With r2SCAN molecular dynamics, we obtain for the recoil ejection of F from the surface of initially bare monoclinic HfO2(-111), then modified (O replaced by 2 F: 0.8 per nm²) (kick along the outward normal to the F atom, which has 3 F-Hf bonds to the surface and is outermost, 1.31 nm² cell at 0 K, one trajectory after a recoil of 7.889 eV) a magnetization integrated over the atomic spheres of the F at 6.15 fs of 0.00 Bohr magnetons, a magnetization integrated over the atomic spheres of the F at 12.93 fs of 0.00 Bohr magnetons, a magnetization integrated over the atomic spheres of the F at 19.24 fs of 0.00 Bohr magnetons, a magnetization integrated over the atomic spheres of the F at 27.68 fs of 0.00 Bohr magnetons, a magnetization integrated over the atomic spheres of the F at 37.01 fs of 0.00 Bohr magnetons and a magnetization integrated over the atomic spheres of the F at 45.41 fs of 0.00 Bohr magnetons.
Calculations on the recoil ejection of F from the surface of Si(111), with one Cl on each top Si atom, then modified (Cl replaced by F: 0.9 per nm²) (kick along the outward normal to the F atom, which has 1 F-Si bond to the surface and lies 0.46 Å below the highest atom, 1.15 nm² cell at 0 K, one trajectory after a recoil of 6.7 eV) with r2SCAN molecular dynamics yield a magnetization integrated over the atomic spheres of the F at 6.87 fs of 0.00 Bohr magnetons, a magnetization integrated over the atomic spheres of the F at 15.3 fs of 0.00 Bohr magnetons, a magnetization integrated over the atomic spheres of the F at 24.22 fs of 0.00 Bohr magnetons, a magnetization integrated over the atomic spheres of the F at 37.98 fs of 0.48 Bohr magnetons, a magnetization integrated over the atomic spheres of the F at 55.1 fs of 0.53 Bohr magnetons and a magnetization integrated over the atomic spheres of the F at 71.22 fs of 0.56 Bohr magnetons.